DFT results

At the DFT-HSE06 level, MoTiC in R-3m, no. 166 (lattice fixed to that of TiNbC) shows a DOS within ~0.2 eV of E_F of 0.631 states/eV per atom. According to DFT-r2SCAN, 1T-tantalum(IV) sulfide in P-3m1, no. 164 has a DOS within ~0.2 eV of E_F of 0.543 states/eV per atom and a ⟨v_F⟩ of 4.930 10⁵ m/s. According to LDA (VWN), Al₂Li in Fm-3m, no. 225 has a DOS within ~0.2 eV of E_F of 0.377 states/eV per atom and a ⟨v_F⟩ of 10.94 10⁵ m/s. According to DFT-r2SCAN, Ta2Nb2CN in Pm (on the lattice of Ta2V2CN) has a DOS within ~0.2 eV of E_F of 0.340 states/eV per atom, an isotropically averaged Drude plasma energy of 5.660 eV and a direction-averaged ρλ of 10.81 10⁻¹⁶ Ω m². According to DFT-r2SCAN, ScTiAg2 in Pmma has a DOS within ~0.2 eV of E_F of 0.859 states/eV per atom, an electron spin polarization in an energy window around E_F of 12.20 % and a largest single-site spin moment (m_max) of 0.977 μ_B. At the DFT-PBEsol level, Al5N3P2 in R3m shows a DOS within ~0.2 eV of E_F of 0.123 states/eV per atom. At the DFT-PBEsol level, AlZnMgCa in F-43m, no. 216 shows a DOS within ~0.2 eV of E_F of 0.307 states/eV per atom, a ⟨v_F⟩ of 9.200 10⁵ m/s, an isotropic shear modulus μ (Hill approximation) of 28.45 GPa, a Hill-averaged Young's modulus of 70.82 GPa, a single-crystal elastic constant C11 of 65.03 GPa and a single-crystal elastic constant C12 of 36.76 GPa. At the DFT-PBEsol level, AuBaGe₂ in R-3m, no. 166 shows a DOS within ~0.2 eV of E_F of 0.320 states/eV per atom, a ⟨v_F⟩ of 6.782 10⁵ m/s, an isotropic shear modulus μ (Hill approximation) of 24.90 GPa, a Hill-averaged Young's modulus of 65.87 GPa, a single-crystal elastic constant C11 of 115.2 GPa and a single-crystal elastic constant C12 of 51.29 GPa. At the HSE03 level, Ba2Sb in I4/mmm (-1% uniaxial strain along [110]) (remark: doubtful) shows a DOS within ~0.2 eV of E_F of 0.445 states/eV per atom. At the TM level, cobalt mononitride in F-43m, no. 216 (-3% [110] uniaxial strain) shows a DOS within ~0.2 eV of E_F of 0.737 states/eV per atom, a ⟨v_F⟩ of 4.773 10⁵ m/s, a strain energy of 3.443 meV per atom and a stress along the uniaxial loading direction (positive for tension) of -3.991 GPa. At the vdW-DF2 level, SnTaZrSe₆ in P3m1, no. 156 shows a DOS within ~0.2 eV of E_F of 0.366 states/eV per atom. At the rVV10 level, TiZr₃P₂S₄ in Pm, no. 6 shows a DOS within ~0.2 eV of E_F of 0.470 states/eV per atom, an isotropic shear modulus μ (Hill approximation) of 29.68 GPa, a Hill-averaged Young's modulus of 75.00 GPa and a Voigt-Reuss-Hill Poisson ratio ν_VRH of 0.263.